DFT results

1. InAlBi2 (space group I-42d), Ge substituting for In, 1 in 8: DFT-HSE06 (remark: doubtful: it includes the strain energy of another functional's geometry) substitutional energy 1.1 eV
2. Mg2ZnSi (space group Amm2): PET-OMAD-S (machine-learned potential) G_VRH 28.04 GPa, Young's modulus E in the Hill approximation 72.15 GPa, ν (Hill average) 0.287, longitudinal sound speed in the polycrystalline material 5.429 km/s, aggregate shear-wave velocity VS 2.969 km/s, θD from elastic constants 372.4 K
3. Ga5Mg (space group R32), neutral gallium vacancy (V(Ga)) (next to 10 Ga and 2 Mg), 24-atom host supercell, Ga-rich regime: DFT-PBEsol defect formation energy 0.4 eV
4. Rh2SrAs2 (space group P2_1/c), (0 0 1) facet, 16.7-Å-thick slab: DFT-r2SCAN calculated bandgap 0.0 eV
5. Mo2W3S7Se3 (space group Cm), 2D sheet, N = 2 layers: HSE06+D3(BJ) calculated min. direct gap 1.611 eV, harmonic average of the effective mass of holes over crystal directions 1.029 m_0
6. lithium cuprate (space group C2/m), nitrogen incorporated on the oxygen sublattice (N(O)), 1 in every 12 substituted: optPBE-vdW (remark: doubtful: the moment doesn't fit the electron count, so bands are partly filled on this k-mesh) net magnetic moment of the simulation cell (spin only) 4.252 μB, maximum spin magnetic moment on a single atom 0.547 μB
7. In2Ga3N3As2 (space group Cm): DFT-PBEsol bulk elastic modulus 105 GPa
8. MoSi2-type AlCr2, indium incorporated on the aluminum sublattice (In(Al)), 1 in every 9 substituted: DFT (LDA) (remark: doubtful: it includes the strain energy of another functional's geometry) substitutional energy 1.4 eV
9. AlLiKCsH6 (space group F-43m): DFT-r2SCAN electron band mass 0.46 m_0
10. BiNbMg14 (space group P-6m2), neutral magnesium vacancy (V(Mg)) (next to 1 Bi, 10 Mg and 1 Nb), 48-atom supercell, elemental reference states: vdW-DF2 (remark: doubtful: it includes the strain energy of another functional's geometry) defect formation energy 0.5 eV
11. Hg2Zn3Se3Te2 (space group Cm): N12-SX calculated bandgap 0.8 eV
12. AuPdTi (space group I4mm), (1 0 0) facet, 8.3-Å-thick slab: DFT (LDA) (remark: doubtful: it includes the strain energy of another functional's geometry) surface energy γ 2.7 J/m²
13. Cu3Al (space group Pmmn), Bi substituting for Al, 1 in 8: DFT-r2SCAN near-Fermi-level density of states (DOS, window half-width ≈ 0.4 eV) 0.292 states/eV per atom
14. Ge15C (space group P1), neutral germanium vacancy (V(Ge)) (site 2 of 15), 32-atom simulation cell: DFT (LDA) near-Fermi-level density of states (DOS, window half-width ≈ 0.4 eV) 0.192 states/eV per atom
15. Hf2CSe (space group R3m), (11-20) facet, 5.1-Å-thick slab: DFT-PBEsol ionization potential 3.6 eV
16. Sn3Ti5 (space group P6_3/mcm), lutetium incorporated on the titanium sublattice (Lu(Ti)) (8-fold site), 1 in every 20 substituted: rSCAN near-Fermi-level density of states (DOS, window half-width ≈ 0.4 eV) 0.860 states/eV per atom
17. Mn2PbBr6, 2D sheet: r²SCAN+rVV10 maximum spin magnetic moment on a single atom 4.622 μB
18. AuZr2C (space group P6_3/mmc): DFT-r2SCAN near-Fermi-level density of states (DOS, window half-width ≈ 0.4 eV) 0.675 states/eV per atom
19. RhZn7 (space group Fm-3m), neutral C interstitial, 32-atom cell, Zn-rich: optB86b-vdW (remark: doubtful: it includes the strain energy of another functional's geometry) defect formation energy 3.0 eV
20. AlLuH5F (space group I4mm): DFT-HSE06 ΔHf -0.8 eV per atom
21. CsUAuSe3 (space group Cmcm): DFT (LDA) near-Fermi-level density of states (DOS, window half-width ≈ 0.4 eV) 1.101 states/eV per atom, spin polarization near the Fermi level 98.43 %, maximum spin magnetic moment on a single atom 1.902 μB
22. IrTa3 (space group Pm-3n), platinum incorporated on the iridium sublattice (Pt(Ir)), 1 in every 8 substituted: DFT-PBEsol (remark: doubtful) substitutional energy 0.1 eV
23. MgPb2Sn2Se5 (space group Imm2): PET-OMat-S (machine-learned potential) (remark: without LO-TO splitting) highest Γ-point phonon frequency 201 cm^-1
24. PtN2O2 (space group R-3m), cobalt incorporated on the platinum sublattice (Co(Pt)), 1 in every 7 substituted: DFT-HSE06 (remark: doubtful: the run may have ended in a false, metastable or unconverged electronic or spin state) calculated widest band gap in the vicinity of the Fermi level 1.502 eV, calculated gap between the highest occupied and lowest unoccupied levels 1.053 eV, net magnetic moment of the simulation cell (spin only) 1 μB, maximum spin magnetic moment on a single atom 1.831 μB